PBEsol gives the band of the O-H stretch of weakly hydrogen-bonded OH bonded to two Al (the higher in wavenumber of 2 such; one mode per cell) at the reacting site before the step O-SiMe3* + TiCl4 → O-TiCl3* + SiMe3Cl (earlier: SiMe3(NMe2) binds at O-H and loses NMe2 as HNMe2) on hydroxyl-covered (0001) face of alpha-Al2O3 with 15.3 bridged OH groups/nm² (simulation cell of 1.4 nm²) a ⟨d⟩ of the stretching bonds of 0.967 Å.

r²SCAN ΔSCF on r²SCAN+rVV10 geometries predicts that a C atom (in a molecule with no bond to the surface; bonded to 3 H and N; one of 2 alike) of intact adsorbed Me2NNH2 on (101) surface of α-cristobalite SiO2 with a single-silanol density of 4.9 nm⁻² (adsorbate coverage of 0.61 per nm²) (remark: its lab check passed, but had no case like this) has a C 1s binding energy (referenced to the vacuum level of the adsorbate-free surface, calibrated to one measured line) of 291.92 eV.

DD-r²SCAN gives the vacancy-Mg pair (v_Al–Mg_Al) in wurtzite AlN (P63mc) (total spin moment of 2 μB in the +2 charge state and 1 μB in the +1 charge state, with a metastable structure in the +1 charge state) (remark: the same atoms are lower as another defect; one charge is never the lowest (negative U); such barriers missed their lab check, and real ones can be far lower) a hole capture barrier from Marcus theory (initial charge state +1) of 0.09 eV.

optB86b-vdW on r²SCAN geometries predicts that Li hopping between interstitial positions in N3Nb4 (I4/mmm) (remark: not checked against measurements) has a migration barrier within the (001) plane of 1.76 eV, a 3D migration barrier of 2.26 eV and a formation energy of the highest transition state for Li migration, referenced to bulk Li of 4.99 eV.